Computed values

- polar Pca2_1 Hf₀.₅Zr₀.₅O₂(001) slab between the (110) faces of two molybdenum electrodes shorted together, 8 cation planes thick, ordered alloy, at +2% biaxial strain, bcc Mo strained to fit the film, abrupt single-domain model, polarization counted from cubic fluorite: r²SCAN+rVV10 (remark: the same calculation in HSE06 missed its lab check) EC − EF at the interface that the polarisation points away from 1.53 eV, electron barrier Φe at the interface with positive bound polarization charge 1.43 eV, p-type SBH (polarization away from the interface) 3.03 eV, p-type SBH (polarization into the interface) 3.14 eV
- wurtzite Al₀.₆₇Sc₀.₃₃N(0001) capacitor with short-circuited Al(111) electrodes, 8 cation planes thick, ordered alloy with zigzag chains of the rarer cation, fcc Al strained to fit the film, abrupt single-domain model, with 1/3 N added for each outermost cation at its top interface, polarized away from the top interface: LDA on r²SCAN+rVV10 geometries (remark: the same calculation in HSE06 missed its lab check; an electrode reconstructed) EC − EF at the interface that the polarisation points away from 0.55 eV, electron barrier Φe at the interface with positive bound polarization charge 0.80 eV, p-type SBH (polarization away from the interface) 2.28 eV, p-type SBH (polarization into the interface) 2.03 eV
- MFM capacitor at 0 V (ferroelectric: tetragonal P4mm KNbO₃ (001), both electrodes: Pd (001)), 17 cation planes thick, ending in NbO2, fcc Pd strained to fit the film, abrupt single-domain model: HSE06 band edges on the r²SCAN+rVV10 line-up (remark: this method missed its lab check; sensitive to the k-mesh; carriers spilled into the film in r2SCAN+rVV10, so barriers and fields reflect a pinned band edge, not the interface) EC − EF at the interface that the polarisation points away from 0.17 eV, electron barrier Φe at the interface with positive bound polarization charge -0.22 eV, p-type SBH (polarization away from the interface) 2.73 eV, p-type SBH (polarization into the interface) 3.13 eV
- a shorted capacitor of polar (Pca21) Hf0.5Zr0.5O2 (001) between W(110) electrodes, 8 cation planes thick, ordered alloy, bcc W strained to fit the film, abrupt single-domain model, polarization counted from cubic fluorite, with Ta in place of all the outermost cations and 1/2 O added for each outermost cation at its top interface, polarized toward the top interface: r²SCAN+rVV10 (remark: the same calculation in HSE06 missed its lab check) EC − EF at the interface that the polarisation points away from 1.55 eV, electron barrier Φe at the interface with positive bound polarization charge 1.21 eV, p-type SBH (polarization away from the interface) 3.06 eV, p-type SBH (polarization into the interface) 3.40 eV
- short-circuited capacitor of tetragonal P4mm BaTiO₃(001) with Rh-terminated RhAl(001) electrodes, 17 cation planes thick, ending in TiO2, CsCl-type RhAl strained to fit the film, abrupt single-domain model: r²SCAN+rVV10 (remark: the same calculation in HSE06 missed its lab check; the electrode is strained by up to 5.7%; carriers spilled into the film in r2SCAN+rVV10, so barriers and fields reflect a pinned band edge, not the interface) EC − EF at the interface that the polarisation points away from 0.24 eV, electron barrier Φe at the interface with positive bound polarization charge -0.26 eV, p-type SBH (polarization away from the interface) 1.97 eV, p-type SBH (polarization into the interface) 2.47 eV
- wurtzite-type Al₀.₇₅Sc₀.₂₅N(0001) capacitor with Ta-terminated TaC(111) electrodes at zero bias, 8 cation planes thick, ordered alloy with zigzag chains of the rarer cation, rock-salt TaC strained to fit the film, abrupt single-domain model: LDA on r²SCAN+rVV10 geometries (remark: the same calculation in HSE06 missed its lab check) EC − EF at the interface that the polarisation points away from 1.34 eV, electron barrier Φe at the interface with positive bound polarization charge 0.52 eV, p-type SBH (polarization away from the interface) 2.06 eV, p-type SBH (polarization into the interface) 2.87 eV
- polar Pca2_1 HfO₂(001) slab between the W faces of two WN(0001) electrodes shorted together, 8 cation planes thick, NiAs-type WN strained to fit the film, abrupt single-domain model, polarization counted from cubic fluorite: PBEsol with a finer k-mesh on r²SCAN+rVV10 geometries (remark: the same calculation in HSE06 missed its lab check; the electrode is strained by up to 6.7%) EC − EF at the interface that the polarisation points away from 1.37 eV, electron barrier Φe at the interface with positive bound polarization charge 1.78 eV, p-type SBH (polarization away from the interface) 3.02 eV, p-type SBH (polarization into the interface) 2.62 eV
- MFM capacitor at 0 V (ferroelectric: tetragonal P4mm PbTiO₃ (001), both electrodes: Pt (001)), 17 cation planes thick, ending in PbO, at -1% biaxial strain, fcc Pt strained to fit the film, abrupt single-domain model: TASK on r²SCAN+rVV10 geometries (remark: the same calculation in HSE06 missed its lab check) EC − EF at the interface that the polarisation points away from 1.71 eV, electron barrier Φe at the interface with positive bound polarization charge 1.15 eV, p-type SBH (polarization away from the interface) 0.86 eV, p-type SBH (polarization into the interface) 1.41 eV
- a shorted capacitor of polar (Pca21) ZrO2 (001) between NiAl(110) electrodes, 8 cation planes thick, CsCl-type NiAl strained to fit the film, abrupt single-domain model, polarization counted from cubic fluorite: HSE06 band edges on the r²SCAN+rVV10 line-up (remark: this method missed its lab check; the electrode is strained by up to 7.8%; an electrode reconstructed) EC − EF at the interface that the polarisation points away from 1.87 eV, electron barrier Φe at the interface with positive bound polarization charge 1.47 eV, p-type SBH (polarization away from the interface) 3.69 eV, p-type SBH (polarization into the interface) 4.10 eV
- a shorted capacitor of polar (Pca21) Hf0.5Zr0.5O2 (001) between RuAl(110) electrodes, 8 cation planes thick, ordered alloy, CsCl-type RuAl strained to fit the film, abrupt single-domain model, polarization counted from cubic fluorite: spin-polarized r²SCAN+rVV10 on geometries relaxed without spin (remark: the same calculation in HSE06 missed its lab check) EC − EF at the interface that the polarisation points away from 1.69 eV, electron barrier Φe at the interface with positive bound polarization charge 1.57 eV, p-type SBH (polarization away from the interface) 2.93 eV, p-type SBH (polarization into the interface) 3.05 eV
- short-circuited capacitor of tetragonal P4mm BaTiO₃(001) with Ni-terminated NiAl(001) electrodes, 17 cation planes thick, ending in TiO2, CsCl-type NiAl strained to fit the film, abrupt single-domain model: LDA on r²SCAN+rVV10 geometries (remark: the same calculation in HSE06 missed its lab check; carriers spilled into the film in r2SCAN+rVV10, so barriers and fields reflect a pinned band edge, not the interface) EC − EF at the interface that the polarisation points away from 0.03 eV, electron barrier Φe at the interface with positive bound polarization charge -0.27 eV, p-type SBH (polarization away from the interface) 1.73 eV, p-type SBH (polarization into the interface) 2.03 eV
- a shorted capacitor of tetragonal (P4mm) PbTiO3 (001) between IrO2-ended SrIrO3(001) electrodes, 17 cation planes thick, ending in PbO, cubic perovskite SrIrO3 strained to fit the film, abrupt single-domain model: spin-polarized r²SCAN+rVV10 on geometries relaxed without spin (remark: the same calculation in HSE06 missed its lab check; a band edge is near the Fermi level in r2SCAN+rVV10, so carriers may spill into the film) EC − EF at the interface that the polarisation points away from 1.32 eV, electron barrier Φe at the interface with positive bound polarization charge 0.14 eV, p-type SBH (polarization away from the interface) 0.68 eV, p-type SBH (polarization into the interface) 1.85 eV